{"compound": "Ba3Sr4O7", "space_group": "Immm", "system": "P_O center (site 4 of 4), 1 in 14", "method": "DFT (PBEsol)", "energy of substitution [eV]": 5.37}
{"compound": "HfPtGe", "space_group": "Pnma", "system": "(001) surface plane, 15.3 Å film", "method": "HISS+SOC", "theoretical band gap [eV]": 0.00}
{"compound": "Ti8Ta", "space_group": "I4/mmm", "system": "(110) surface plane, 18.4 Å film", "method": "DFT (r2SCAN)", "nearest-neighbor distance averaged over all atoms [Å]": 2.849, "vertical distance between the film's topmost and bottommost nuclei [Å]": 16.25, "shortest interatomic contact [Å]": 2.776}
{"compound": "Ti4AuIn3", "space_group": "P4/mmm", "system": "(110) surface, 6.2 Å film", "method": "DFT (r2SCAN)", "vacuum work function [eV]": 4.19}
{"compound": "Ag5ZnIn", "space_group": "P4/mmm", "system": "Mg_In center, 1 in 4", "method": "BEEF-vdW", "density of states within about 0.4 eV of the Fermi energy [states/eV per atom]": 0.316}
{"compound": "Ti5TaN6", "space_group": "C2/m", "system": "(010) surface, 4.5 Å film", "method": "r2SCAN+D3(BJ)-ATM+SOC", "vacuum work function [eV]": 3.12}
{"compound": "V2Si2O7", "space_group": "Fd-3m", "method": "SOGGA11", "maximum local spin moment [μB]": 1.869}
{"compound": "TaNi4Cu", "space_group": "F-43m", "method": "DFT (PBEsol)", "density of states within about 0.4 eV of the Fermi energy [states/eV per atom]": 0.710}